{"formula": "Ga2 Ni1 O4", "sg": "#74", "xc": "DFT (r2SCAN)", "volume [Å³/atom]": 10.1}